DFT (r2SCAN) gives P at the Σ9 (114)[1-10] symmetric tilt grain boundary in bcc Mo (most stable interstitial site, one solute atom per 0.84 nm²) (remark: this method missed its lab check) a ΔE_seg (bulk Mo substitutional reference, negative = exothermic segregation) of -1.89 eV.